Simulation summary

With PBEsol, we obtain for the (101) face of ThCr2Si2-type As$_{2}$BaRh$_{2}$ (film 11.5 angstroms in thickness) a vacuum work function of 4.12 eV.

Calculations on the (001) face of bcc chromium metal (film 7.0 angstroms in thickness) with PBEsol (remark: doubtful) yield a vacuum work function of 3.76 eV. When Cr (Im-3m) is measured, the work function is 4.5 eV (approximate).

With r2SCAN, we obtain for an isolated sheet of S$_{6}$SnTaZr a vacuum work function of 5.65 eV.

With r²SCAN+rVV10, we obtain for the (100) surface of TaVN2 [Imm2] (7.1 Å film) a vacuum work function of 4.51 eV.

Calculations on the (10-10) face of Li$_{5}$Mg [P-62m] (film 9.1 angstroms in thickness) with RPBE yield a vacuum work function of 2.37 eV.

Calculations on the (100) face of AgCa [Cmcm] (film 6.2 angstroms in thickness) with r²SCAN+rVV10 yield a vacuum work function of 3.34 eV.

Calculations on the (100) face of TaW [Cmmm] (film 11.1 angstroms in thickness) with PBE yield a vacuum work function of 3.97 eV.

Calculations on the (111) surface of Al [Fm-3m] (13.8 Å film) with WC yield a vacuum work function of 4.09 eV. In the lab, the (111) surface of Al (Fm-3m) shows a work function of 4.24 eV (fcc, single crystal, (111) face).

With vdW-DF-cx, we obtain for the (100) face of CNbTaTe [Imm2] (film 8.0 angstroms in thickness) a vacuum work function of 4.23 eV.

Calculations on a sheet of LaTe3 with r2SCAN yield a vacuum work function of 5.65 eV.

Calculations on a film, in (111) orientation, of Al$_{2}$Pd (thickness: approx. 14 Å) with PBEsol yield a vacuum work function of 4.28 eV.

With PBE, we obtain for a film, in (001) orientation, of nickel monosilicide (thickness: approx. 8 Å) a vacuum work function of 4.49 eV.

With revPBE, we obtain for the (100) face of NbO$_{4}$Ti [I-4m2] (film 3.9 angstroms in thickness) a vacuum work function of 3.61 eV.

With r2SCAN, we obtain for a film, in (10-10) orientation, of tungsten mononitride (t ≈ 8 Å, outermost W atoms replaced with Ta) a vacuum work function of 4.26 eV.

Calculations on the (110) face of C$_{2}$Fe$_{3}$ [I4/mmm] (film 8.0 angstroms in thickness) with PBEsol yield a vacuum work function of 4.99 eV.

Calculations on a film, in (11-20) orientation, of bismuth (thickness: approx. 14 Å) with PBEsol yield a vacuum work function of 3.93 eV.